Zn6S3TeSe2 [#5] by HSE06 (remark: doubtful: it includes the strain energy of another functional's geometry) => energy of mixing from Zn2STe and Zn2SSe in the P-4m2 structure 3.857 meV/atom